GeSiS4(100) surface (space group I-4) by r2SCAN meta-GGA -> ionization energy 6.31 eV
Ca2Mg3Au9 (space group C222) by r2SCAN meta-GGA -> net magnetic moment 0.00 μB/atom
Ca2TeSe (space group R-3m) by r2SCAN+rVV10 -> bulk modulus 47 GPa
Cu2Nb3O10 (space group P21/c) by r2SCAN meta-GGA -> formation energy -2.16 eV/atom
LiLaSiO4 (space group Pnma) by r2SCAN meta-GGA -> formation energy -3.15 eV/atom
LiHgZnInS4 (space group I-4) by r2SCAN+rVV10 -> volume 22.3 Å³/atom
Ba3V6O17(O2) (space group P1) by r2SCAN meta-GGA -> net magnetic moment 0.00 μB/atom
Ti5WPt7Ge5Sb2 (space group P1) by r2SCAN meta-GGA -> volume 18.9 Å³/atom
BiSbO3 (space group P21/c) by r2SCAN meta-GGA -> formation energy -1.33 eV/atom
magnesium vanadium oxide (MgV3O6) (space group P1) by r2SCAN+U -> volume 11.2 Å³/atom
nickel chromium oxide (NiCrO4) (space group Cmcm), (010) surface by r2SCAN meta-GGA -> surface energy 0.77 J/m2
Li3Ta8Ru3Ir5Sn3Ge5(10-14) surface (space group R3m) by r2SCAN meta-GGA (remark: may be polar) -> surface energy 2.24 J/m2